Compound  Space group  Functional  Compression modulus [GPa]
BaIrPdO₆  P312  MACE-MPA-0 (machine-learned potential)  85
Mg₄SeSTe₂  I-4  r2SCAN meta-GGA  46
CePtZn  Pnma  PET-OMat-S (machine-learned potential)  91
Ba₃SrTiCoO₈  Amm2  PET-OMat-S (machine-learned potential)  90
YIn₂GaAl₃N₇  Cm  PET-MAD-S 1.6 (machine-learned potential)  164
Hf₆RuS  P-1  PET-OMat-S (machine-learned potential)  123
Rh₃Pt  I4/mmm  PET-OMat-S (machine-learned potential)  245
Li2SiS3  Cmc21  r2SCAN meta-GGA  39
In₅GaAs₂Sb₄  C2  PET-MAD-S 1.6+D3(BJ) (machine-learned potential)  49
Ge₅Te₆  C2/m  GGA-PBEsol  46
Sr₄Te₃S  Pm-3m  PBEsol+D3(BJ)  43
Nb₂Zr₂B₃  C2/m  r2SCAN meta-GGA  164
V₂RhPd₂  I4/mmm  PET-OMat-S (machine-learned potential)  188
SrPb₅Te₆  P-31m  N12  38
YNb₂O₆  C2/m  SevenNet-0 (machine-learned potential)  103
Ga5Sb3Se3  Pmm2  PET-OMat-S (machine-learned potential)  31
Sc5RhPd4  P4/mmm  GGA-PBEsol  130
Zn₅S₄Se  I-4  Stillinger-Weber (force field)  79
SrZnOTe  P6₃mc  GGA-PBEsol  52
YPb₃  Pm-3m  r2SCAN meta-GGA  55
PdPtSn2S8  P-1  SevenNet-l3i5+D3(BJ) (machine-learned potential)  47
Ca₂RuH₆  Fm-3m  DFT-LDA  66
Ta8NiPt3  P422  GGA-PBEsol  248
Cd4ZnHg3Se4Te4  Cm  MACE-MPA-0+D3(BJ) (machine-learned potential)  41